First-principles data

Task: estimate the DFT (LDA) result for In4N5Y (I4/m, No. 87) (-0.75% biaxial strain in the (001) plane).
Answer: directionally averaged hole effective mass (harmonic mean) 0.573 mₑ

Q: What does DFT-PBEsol give for cubic perovskite yttrium orthoaluminate?
A: The directionally averaged hole effective mass (harmonic mean) is 0.730 mₑ, the modulus of rigidity (Hill average) is 150.3 GPa, the isotropic Young's modulus in the Voigt–Reuss–Hill (VRH) scheme is 366.0 GPa, the stiffness matrix element C11 is 408.0 GPa and the stiffness matrix element C12 is 120.2 GPa.

Q: What does DFT-PBEsol give for Ba2O6TiZr (P4/mmm, No. 123) (-1.2% biaxial strain in the (001) plane) (remark: doubtful)?
A: The directionally averaged hole effective mass (harmonic mean) is 1.177 mₑ.

Q: What does DFT (LDA) give for MgMnS2 (R3m, No. 160) (remark: not the ground state)?
A: The directionally averaged hole effective mass (harmonic mean) is 0.435 mₑ and the largest on-site spin moment is 4.700 μB.